Crystal  Symmetry  Theory  B$_{0}$ [GPa]
ordered BeHg$_{0.5}$Zn$_{1.5}$Te$_{3}$  P3m1  DFT-PBEsol  51
ordered Mg$_{0.25}$Cd$_{0.25}$Zn$_{0.5}$Se  P$\bar{4}$2m  SevenNet-0 (machine-learned potential)  51
YMg$_{2}$SbO$_{6}$  R$\bar{3}$  DFT-PBEsol  141
lutetium copper germanide (LuCuGe)  P6$_{3}$mc  PET-OMAD-S (machine-learned potential)  98
InGaAlSb3  Cm  DFT (r2SCAN)  51
LaGe$_{2}$NbO$_{8}$  I$\bar{4}$m2  DFT-PBEsol  173
SrPdGa3  I4mm  PET-OMat-S (machine-learned potential)  62
strontium rhodium phosphide (SrRh$_{2}$P$_{2}$)  I4/mmm  PET-OMAD-S (machine-learned potential)  82